DFT results

r2SCAN+U predicts that Sr8Co8O23 [Fmm2] has a Sr 4d projected DOS at the Fermi level (states/eV per Sr atom) of 0.003, a Co 3d projected DOS at the Fermi level (states/eV per Co atom) of 0.10 and an O 2p projected DOS at the Fermi level (states/eV per O atom) of 0.10.

r2SCAN+rVV10 predicts that Y2Ru [I4/mmm] has an Y 4d projected DOS at the Fermi level (states/eV per Y atom) of 0.35 and a Ru 4d projected DOS at the Fermi level (states/eV per Ru atom) of 0.23.

r2SCAN gives Ti3SiN [No. 63] a Ti 3d projected DOS at the Fermi level (states/eV per Ti atom) of 0.67, a Si 3p projected DOS at the Fermi level (states/eV per Si atom) of 0.13 and a N 2p projected DOS at the Fermi level (states/eV per N atom) of 0.037.

r2SCAN predicts that MgMn6As4 [No. 187] has a Mn 3d projected DOS at the Fermi level (states/eV per Mn atom) of 0.62, an As 4s projected DOS at the Fermi level (states/eV per As atom) of 0.015 and an As 4p projected DOS at the Fermi level (states/eV per As atom) of 0.19.